Simulation summary

compound  symmetry  system  functional  remark  lowest of the three local vibrational mode energies of He (host atoms fixed) [meV]  second-lowest of the three local vibrational mode energies of He (host atoms fixed) [meV]  highest He vibrational frequency ħω in the rigid-lattice approximation [meV]
Pd  Fm$\bar{3}$m  He$_\text{i}$, competing low-energy geometry, He–Pd coordination number 3, d(He–nearest ideal Pd site) = 1.42 Å  r²SCAN  run without spin, though r2SCAN would give the crystal moments  33  41  107
Ta  P4$_{2}$/mnm  He$_\text{i}$, competing low-energy geometry, He–Ta coordination number 4, d(He–nearest ideal Ta site) = 1.88 Å  r²SCAN  -  42  51  59